First-principles data

| Formula | System | Theory | Remark | Core-level O 1s binding energy (from the vacuum level of the adsorbate-free surface, calibrated to one measured line) [eV] | Core-level O 1s binding-energy shift (relative to the substrate's own line) [eV] |
|---|---|---|---|---|---|
| α-cristobalite SiO2(101) with 4.9 single silanols per nm² | surface O atom (bonded to Si, and to Hf of the adsorbate; 0.4 Å below the adsorbate-free surface's top heavy atom) beside the adsorbed product of the step O-H* + Hf(OEt)4 → O-Hf(OEt)3* + EtOH, coverage 0.61 per nm² | PBEsol ΔSCF on r2SCAN+rVV10 geometries | its lab check passed, but had no case like this; the product may have lower forms | 536.59 | -1.35 |
| amorphous Al2O3 with 7.2 OH per nm² | surface O atom (bonded to H and 2 Al; donating an H bond to O; 2.5 Å below the adsorbate-free surface's top heavy atom) beside intact adsorbed SiH3Cl, coverage 0.90 per nm² | HSE06 ΔSCF on r2SCAN+rVV10 geometries | its lab check passed, but had no case like this; one small patch, and a learned potential made the glass; the surface is metastable, as it has a lower form; a bond of the surface opens | 537.92 | 1.93 |
| bare (001) surface of monoclinic HfO2 | O atom (in ClMoO2; bonded to Mo, and to Hf of the surface) of reacted MoO2Cl2 (split into ClMoO2 (on Hf and O) and Cl (on Hf)), surface coverage 0.95 nm⁻² | PBEsol ΔSCF on r2SCAN+rVV10 geometries | its lab check passed, but had no case like this; the surface is metastable, as it has a lower form; other products may be lower | 536.39 | 0.21 |
| a-InGaZnO4 (6.9 OH/nm²) | surface O atom (bonded to 2 Zn, and to Ti of the adsorbate; 0.3 Å below the adsorbate-free surface's top heavy atom) beside intact adsorbed TiCl4, surface coverage 0.86 nm⁻² | PBEsol ΔSCF on r2SCAN+rVV10 geometries | its lab check passed, but had no case like this; one small patch, and a learned potential made the glass; the surface is metastable, as it has a lower form; a bond of the surface opens | 535.85 | 1.21 |